Simulation summary

- Co substituting for Al at the Σ11 (113)[1-10] symmetric tilt grain boundary in L12 Al3Sc, most stable site, one solute atom per 1.11 nm²: r2SCAN shortest Co-Al distance from the solute 2.60 Å, shortest Co-Sc distance from the solute 2.85 Å, Bader charge of the Co solute -1.05 e, Hirshfeld magnetic moment of the Co solute 1.52 μB, Voronoi volume of the Co solute 16.0 Å³
- substitutional Co (for Al) at the Al$_{3}$Sc(111)‖BLG coincidence interface, most favourable site, one solute atom every 0.87 nm², surface cells coinciding 3:16, rotation angle 30°, graphene strained 1.8%/1.8%: r²SCAN+rVV10 (remark: an idealized interface, with no sites tried inside the graphene) shortest Co-Al distance from the solute 2.77 Å, shortest Co-Sc distance from the solute 2.85 Å, Bader charge of the Co solute -0.97 e, Hirshfeld magnetic moment of the Co solute 1.65 μB, Voronoi volume of the Co solute 16.1 Å³